HSE06@PBE run on BaMgSe2 [R-3m, #166], under 2 GPa finished: calculated E_g^dir = 2.908 eV
hybrid DFT (HSE06) run on wurtzite SiGe finished: calculated E_g^dir = 1.194 eV
DFT (PBEsol) run on Sr2TiN2Br2 [I4/mmm, #139], under uniaxial strain of -1.6% in the [001] direction finished: calculated E_g^dir = 0.417 eV
DFT (PBEsol) run on Sc3GaN4 [Pmmm], on the lattice of Sc3InN4 finished: calculated E_g^dir = 0.506 eV